## AsGaHNa [P3m1, No. 156]
PBEsol results
stiffness matrix element C33: 34.21 GPa
stiffness matrix element C44: 17.79 GPa
Poisson's ratio (Voigt–Reuss–Hill average): 0.221
longitudinal acoustic velocity (polycrystalline average): 4.159 km s⁻¹
speed of sound (shear waves, polycrystal): 2.490 km s⁻¹
Θ_D (elastic): 311.4 K